r2SCAN meta-GGA gives N on O's site in amorphous InGaZnO4 of low density (4.75 g/cm³) (charge 0, with N bonded to Ga at 1.90 Å, In at 2.08 Å, In at 2.13 Å) (remark: a learned potential made the glass) a QTAIM charge of that N atom of -1.12 e.